We ran MS0 on the monoclinic AgAuCuSn (100) surface (space group No. 11) (d_slab = 10.2 Å) and found that its WF is 4.4 eV.

We ran r2SCAN+SOC on the monoclinic Nb₅In₂ (100) surface (space group No. 12) (d_slab = 5.0 Å) and found that its WF is 3.7 eV.

We ran DFT (r2SCAN) on a (112̄0) slab of aluminium diboride (thickness ≈ 8 Å, Cd substituted for the outermost Al) and found that its WF is 4.3 eV.

When the tetragonal Ta₂Ru₃IrAl₂ (110) surface (space group No. 99) (d_slab = 6.5 Å) is calculated with hybrid DFT (HSE06), the WF is 4.7 eV.

When the monoclinic Sc₆Se₂S₃ (010) surface (space group No. 12) (d_slab = 16.4 Å) is calculated with r2SCAN+D3(BJ), the WF is 3.3 eV.

When the tetragonal CaMg₅La₄ (110) surface (space group No. 123) (d_slab = 11.1 Å) is calculated with HSE03, the WF is 3.1 eV.

We ran DFT-PBEsol on the orthorhombic cupric molybdate (110) surface (space group No. 63) (d_slab = 14.4 Å) and found that its WF is 5.0 eV.

When the orthorhombic Ba₄BiI₅ (100) surface (space group No. 71) (d_slab = 7.7 Å) is calculated with DFT (r2SCAN), the WF is 3.1 eV.

When the tetragonal Hf₂Co₂Au (101) surface (space group No. 127) (d_slab = 10.2 Å) is calculated with hybrid DFT (HSE06), the WF is 3.7 eV.

We ran DFT (r2SCAN) on the monoclinic Ba₆NO₃F₂ (010) surface (space group No. 12) (d_slab = 11.7 Å) and found that its WF is 2.4 eV.

When the tetragonal NiBi₂O₆ (001) surface (space group No. 136) (d_slab = 9.8 Å) is calculated with DFT-PBEsol, the WF is 5.3 eV.

We ran DFT-PBEsol on the tetragonal Hf₅CoZn₄ (110) surface (space group No. 123) (d_slab = 4.6 Å) and found that its WF is 4.2 eV.

We ran DFT (r2SCAN) on the tetragonal ordered Zr₀.₂₅Ti₀.₇₅N (100) surface (space group No. 139) (d_slab = 6.5 Å) and found that its WF is 2.5 eV.

When the monoclinic Na₆CdGe₂ (010) surface (space group No. 12) (d_slab = 10.4 Å) is calculated with DFT (r2SCAN), the WF is 3.2 eV.

When the orthorhombic YPd₂Ga (100) surface (space group No. 62) (d_slab = 10.9 Å) is calculated with r2SCAN+D3(BJ)-ATM, the WF is 4.3 eV.

When a (001) slab of SrNi₂Ga₂ (about 9 Å thick, orientation given in the ordered crystal's axes, with rhodium in place of the outermost nickel) is calculated with hybrid DFT (HSE06), the WF is 3.4 eV.

We ran DFT-PBEsol on a (101̄0) slab of Zr₆VGa₂ (about 13 Å thick, orientation given in the ordered crystal's axes, with tin in place of the outermost gallium) and found that its WF is 3.9 eV.

When a (100) film of NbRh5 (about 8 Å thick, with Ta for the outermost Nb) is calculated with rMS-RPBEl, the WF is 4.7 eV.

We ran hybrid DFT (HSE06) on the orthorhombic Sr₂Pd (001) surface (space group No. 62) (d_slab = 19.3 Å) and found that its WF is 2.5 eV.

When the rhombohedral LaFe (112̄0) surface (space group No. 166) (d_slab = 3.9 Å) is calculated with HSEsol (remark: doubtful), the WF is 2.8 eV.

We ran hybrid DFT (HSE06) on the (101) surface of BaLa4 (space group I4/mmm) (3.7 Å film) and found that its WF is 2.8 eV.

When a (101̄1) slab of Pt₂Sn₅ (thickness ≈ 8 Å, Pb substituted for the outermost Sn) is calculated with hybrid DFT (HSE06), the WF is 4.0 eV.

We ran r2SCAN+SOC on the MoPt2-type WPt₂ (010) surface (d_slab = 5.9 Å) and found that its WF is 5.0 eV.

When an atomically thin sheet of orthorhombic Co₂Te₂ClBr (space group No. 25) (1-layer-thick film) is calculated with HISS (remark: doubtful: this k-mesh is coarse for a metal), the WF is 7.1 eV.

When the tetragonal BaPdSiGe₂ (100) surface (space group No. 107) (d_slab = 9.0 Å) is calculated with DFT (r2SCAN), the WF is 3.6 eV.

When the (10-10) surface of AgCrTe2 (space group R-3m) (5.7 Å film) is calculated with WC, the WF is 4.8 eV.

We ran r2SCAN+rVV10 on the hexagonal TaFeB₄ (112̄0) surface (space group No. 191) (d_slab = 4.6 Å) (remark: doubtful: the cells may be in different spin or electronic states, so their differences needn't come from the stated change) and found that its WF is 5.0 eV.

We ran WC on the trigonal YScPd₂Ga₂ (112̄0) surface (space group No. 164) (d_slab = 4.4 Å) and found that its WF is 3.9 eV.

We ran hybrid DFT (HSE06) on a (100) slab of LaSnO (roughly 10 angstroms thick, using the ordered phase's crystallographic axes) (remark: doubtful) and found that its WF is 2.8 eV.

We ran DFT (r2SCAN) on the hexagonal tungsten dinitride (112̄0) surface (space group No. 181) (d_slab = 6.8 Å) and found that its WF is 5.2 eV.

When the cubic TaOsSb (110) surface (space group No. 216) (d_slab = 8.7 Å) is calculated with DFT-PBEsol, the WF is 4.4 eV.

We ran hybrid DFT (HSE06) on the rhombohedral TiNbMo₄Ru₂ (101̄0) surface (space group No. 166) (d_slab = 5.1 Å) and found that its WF is 3.9 eV.